DFT results

Calculations on Hg3Bi2S2Cl8 (C2/m, monoclinic) (biaxial ε∥ = -1%, (001) plane) with r2SCAN+D3(BJ) yield a longest Bi bond length in the first coordination shell of 3.072 angstrom and an out-of-plane strain ε⊥ for the (001) orientation of 1.084 %.
With r2SCAN meta-GGA, we obtain for Y3TiO6 (P-62m, hexagonal) (biaxial ε∥ = +2.25%, (0001) plane) an out-of-plane strain ε⊥ for the (0001) orientation of -1.734 %.
With HSE06@PBE, we obtain for GaAlAs2 (Pmc21) a computed band gap of 1.78 eV.
With vdW-DF-cx, we obtain for BN (Fmm2, orthorhombic) (remark: doubtful: it includes the strain energy of another functional's geometry) a ΔE relative to P63/mmc of 0.21 meV per atom.
With PBE+D3(BJ), we obtain for WSSe (P-3m1) (-2% biaxial strain in the (0001) plane) a volume per atom of 18.0 Å3/atom.
With DFT-LDA, we obtain for VReS4 (P-6m2, hexagonal) (at a pressure of 6 GPa) a computed band gap of 0.00 eV.
Calculations on SnC5Si2 (Cm, monoclinic) with DFT (PBE) yield a density ρ of 4.457 g/cm3, a mean NN distance of 1.738 angstrom, a unit-cell parameter a of 5.286 angstrom, a cell length b of 6.173 angstrom, a c of 5.541 angstrom and a conventional-cell β of 104.5 °.
With PET-OMat-S (machine-learned potential), we obtain for α-Rh2O3 (biaxial ε∥ = +2%, (0001) plane) an E_strained − E_unstrained of 7.887 meV per atom and a mean in-plane stress σ∥ (positive = tensile) of 5.912 GPa.